DFT results

Calculations on [Sr(H$_3$SiO$_4$)(OH)(H$_2$O)$_6$]⁰(aq) (distorted dodecahedral, singlet, ligand bound by 1 OH, protonated at O ×2 and coordinated O; ligand, in any protonation state: silicate) with ωB97M-V/SMD//B3LYP-D4 with no outer waters yield an intrinsic atomic orbital charge on Sr of 1.79 e, an intrinsic atomic orbital charge on the H3SiO4 ligand of -1.00 e, a mean intrinsic atomic orbital charge per water ligand of -0.02 e, an intrinsic atomic orbital charge on the hydroxide ligand of -0.69 e and an intrinsic atomic orbital charge on the most positive H of 0.423 e.